Simulation summary

compound & space group & case & functional & remark & result \\
\hline
Ir6 Ta1 W1 & P-6m2 & - & OFR2 & doubtful: it includes the strain energy of another functional's geometry & ΔEf -0.5 eV/atom \\
Al1 In1 K2 Sb2 & Cm & - & PET-MAD-S 1.6 (machine-learned potential) & - & Hill shear modulus 10.48 GPa; Young's modulus (Voigt–Reuss–Hill average) 27.23 GPa; Poisson's ratio νH in the Hill approximation 0.299; polycrystalline P-wave velocity 3.143 km/s; transverse elastic wave velocity in the polycrystal 1.682 km/s; Debye temperature ΘD from the average sound velocity 171.6 K \\
Br2 Hf1 Se1 & R3m & - & PBEsol & doubtful: it relaxed to a cell whose proportions differ from the given one's by over 8% & Debye temperature ΘD from the average sound velocity 129.7 K \\
Cr1 Mg1 Ru2 Zn1 & Pmmn & biaxial ε∥ = +2.25%, (100) plane & HSEsol & - & density of states within about 0.4 eV of the Fermi energy 0.305 states/eV per atom; ΔE vs. the undeformed cell 8.159 meV atom⁻¹; average in-plane stress (σxx + σyy)/2 (tensile > 0) 4.437 GPa \\